Calculated properties

According to r2SCAN, H_i near the interfaces of HfO2 with a SiO2 interlayer on Si(001) (4.8 Å on the HfO2 side of interface 2, the first interface of SiO2 with HfO2, bonds to 1 O (q = +1), to 3 Hf (q = -1)) (remark: one site in one model; shallow levels aren't counted) has a stable charge across the gap of Si of -1 e.

At the HSE06 on r2SCAN geometries level, an O atom (bonded to 1 In and 2 Zn; 2.75 Å from the defect) at interstitial H (charge +1; as a hydroxyl; nearest metals Zn at 2.3 Å, Zn at 2.3 Å, Zn at 2.6 Å, In at 2.6 Å and In at 2.8 Å) in amorphous In-Zn oxide (In:Zn = 1:1) (remark: such values missed their lab check; a learned potential made the glass) shows a quadrupole coupling C_Q of ¹⁷O of -2.94 MHz.